Simulation summary

Sr4AuZn3 (Pmm2) by r²SCAN -> distance from Au to its farthest first-shell neighbor 2.688 Å
Mg8Cu5AuGe2 (C2/m), pressurized to 4 GPa by r²SCAN -> distance from Au to its farthest first-shell neighbor 2.728 Å, volume change -4.734 %
VAu2 (Cmcm), under uniaxial strain of -3% in the [100] direction by PBEsol -> distance from Au to its farthest first-shell neighbor 2.803 Å, mean transverse normal strain 0.917 %
CaLaAuSSe2 (Cmcm), pressurized to 4 GPa by r²SCAN -> distance from Au to its farthest first-shell neighbor 2.582 Å, volume change -6.183 %
RbZnAuTe2 (Cmme), under biaxial strain of -2.4% in the (010) plane by HSE06 -> distance from Au to its farthest first-shell neighbor 2.587 Å, (010) out-of-plane strain 2.022 %
PtAuO2 (P2/m), -1% uniaxial strain along [001] by r²SCAN -> distance from Au to its farthest first-shell neighbor 3.384 Å, mean transverse normal strain 0.521 %
Ba4Au2BiP (Pmmm) by HSE06 -> distance from Au to its farthest first-shell neighbor 4.075 Å
AuPd3 (Cmmm), pressurized to 3 GPa by r²SCAN -> distance from Au to its farthest first-shell neighbor 2.790 Å, volume change -1.618 %
C8H20AuF6N4P (C2/m), pressurized to 1 GPa by HSE06+D3 -> distance from Au to its farthest first-shell neighbor 2.047 Å, volume change -5.926 %
Ca2Au2Ga3Al (Cm), pressurized to 2 GPa by r²SCAN -> distance from Au to its farthest first-shell neighbor 3.104 Å, volume change -2.441 %
Au8In2Bi (P-1), under biaxial strain of -0.8% in the (100) plane by r²SCAN -> distance from Au to its farthest first-shell neighbor 3.267 Å
SrNiCuAu (Pm), -0.5% biaxial strain in the (100) plane by r²SCAN -> distance from Au to its farthest first-shell neighbor 3.292 Å, (100) out-of-plane strain 0.542 %
CaAu2GeS2Se2 (C2), +1.2% biaxial strain in the (100) plane by HSE06+D3 -> distance from Au to its farthest first-shell neighbor 2.438 Å, (100) out-of-plane strain -1.695 %
Ir5Au (Cmmm), under biaxial strain of +1% in the (100) plane by r²SCAN -> distance from Au to its farthest first-shell neighbor 2.830 Å, (100) out-of-plane strain -0.913 %
Fe2PtAu3Ir2 (Pmmm), under biaxial strain of -1.6% in the (010) plane by PBEsol -> distance from Au to its farthest first-shell neighbor 2.787 Å, (010) out-of-plane strain 2.063 %
AuBiTe (C2/c), under biaxial strain of +0.8% in the (001) plane by HSE06 -> distance from Au to its farthest first-shell neighbor 3.398 Å, (001) out-of-plane strain -0.225 %
W2Au10Zn3Pd (Amm2), under biaxial strain of -1% in the (001) plane by r²SCAN -> distance from Au to its farthest first-shell neighbor 3.050 Å, (001) out-of-plane strain 1.462 %
LaAuO2 (Pnnm), +1.5% biaxial strain in the (010) plane by HSE06 -> distance from Au to its farthest first-shell neighbor 2.001 Å, (010) out-of-plane strain -0.996 %
AuCu5 (Pmmn), under uniaxial strain of -0.75% in the [001] direction by r²SCAN -> distance from Au to its farthest first-shell neighbor 2.646 Å, mean transverse normal strain 0.273 %
Sr4PdAu3 (Pmm2), under uniaxial strain of +0.75% in the [001] direction by r²SCAN -> distance from Au to its farthest first-shell neighbor 3.370 Å, mean transverse normal strain -0.224 %
SnAu2H8 (P-1), under uniaxial strain of -1.6% in the [100] direction by r²SCAN+D3(BJ) -> distance from Au to its farthest first-shell neighbor 2.008 Å, mean transverse normal strain 0.306 %
AuAg2Te2 (C2/m), -1.2% biaxial strain in the (010) plane by PBEsol -> distance from Au to its farthest first-shell neighbor 2.983 Å, (010) out-of-plane strain 0.708 %
Au7In2Ga2 (C2/m), pressurized to 10 GPa by PBEsol (remark: doubtful: the cell's symmetry or starting geometry may have kept it from a lower structure) -> distance from Au to its farthest first-shell neighbor 2.904 Å, volume change -7.885 %
CsUAuTe3 (Cmcm), under biaxial strain of +1.2% in the (010) plane by PBEsol -> distance from Au to its farthest first-shell neighbor 2.767 Å, (010) out-of-plane strain -1.235 %